First-principles data

According to PBEsol ΔSCF on r2SCAN+rVV10 geometries, a C atom (in C4H12N, which has no bond to the surface; bonded to N and 3 C) of reacted tBuNH2 (turned into C4H12N (with H from the slab, with no bond to the surface)) on OH-terminated amorphous SiO2 (4.1 OH nm⁻²) (surface coverage 0.69 nm⁻²) (remark: its lab check passed, but had no case like this; one small patch, and a learned potential made the glass; the surface is metastable, as it has a lower form; other products may be lower) has a core-level C 1s binding energy (from the vacuum level of the adsorbate-free surface, calibrated to one measured line) of 292.52 eV.